Simulation summary

| Formula | Space group | System | Theory | Remark | Result |
|---|---|---|---|---|---|
| ScFeSi (scandium iron silicide) | I4/mmm | (1 0 0) facet, film thickness 3.8 Å | DFT-HSE06 | doubtful | work function 3.64 eV |
| Ta3MoGa2C2 (tantalum molybdenum gallium carbide) | P3m1 | (11-20) facet, film thickness 7.7 Å | vdW-DF3-opt1 | doubtful: it includes the strain energy of another functional's geometry | surface energy γ 2.84 J m-2 |